HSE06 ΔSCF on r2SCAN+rVV10 geometries run on bare bixbyite In2O3(111), surface In atom (bonded to 5 O; 0.9 Å below the surface's top heavy atom; one of 12 alike) finished: In 3d5/2 BE shift from the substrate signal = 0.21 eV
HSE06 ΔSCF on r2SCAN+rVV10 geometries run on amorphous InGaZnO4 with 6.9 OH per nm², surface In atom (bonded to 5 O, and to Cl of the adsorbate; 1.2 Å below the adsorbate-free surface's top heavy atom) beside intact adsorbed TaCl5, coverage 0.86 per nm² (remark: its lab check passed, but had no case like this; one small patch, and a learned potential made the glass; the surface is metastable, as it has a lower form; at best metastable, as a reacted form is lower; a bond of the surface opens) finished: In 3d5/2 BE shift from the substrate signal = 0.47 eV